Computed values

Crystal	Space group	Case	Theory	Remark	Result
orthorhombic SrAu₂In₂	Pnma, No. 62	relaxed using the r2SCAN functional, b the shortest axis and c the longest	HSE06 + Boltzmann transport with a constant mean free path	the same calculation in r2SCAN missed its lab check	ordinary low-field Hall coefficient RH for B ∥ a at 295 K (negative for electrons) 0.282 ×10⁻¹⁰ m³/C; ordinary RH (B ∥ b, B → 0, 295 K) -1.72 ×10⁻¹⁰ m³/C; ordinary weak-field Hall coefficient at 295 K with the field along the c axis (negative for electron-like carriers) 1.26 ×10⁻¹⁰ m³/C; direction-averaged ordinary low-field Hall coefficient RH at 295 K (negative for electrons) -0.061 ×10⁻¹⁰ m³/C
corundum (Al₂O₃)	-	hydrogen in an interstitial position (Hᵢ), spin magnetic moments of 0 and 1 μB in charge states +1 and 0, respectively	DD-r2SCAN	one charge is never the lowest (negative U); one vibration describes it poorly; from an extrapolated curve; such barriers missed their lab check, and real ones can be far lower	ΔEb for electron capture, q = +1 (classical, from potential energy curves along the configuration coordinate) 0.26 eV; Marcus activation energy for electron capture by the defect in charge state +1 0.13 eV
the gas-phase ion-pair formation e⁻ + ZnHEt → ZnH⁻ + C2H5⁺ + e⁻	-	-	r2SCAN-D4//ωB97X-D3(BJ)	not checked against measurements	thermochemical threshold at 0 K 10.16 eV
gaseous Si(CH2Ph)Cl2	-	name: (benzyl)dichlorosilicon	ωB97M-V//ωB97X-D3(BJ)	not checked against measurements	adiabatic ionisation energy to the rearranged cation 6.62 eV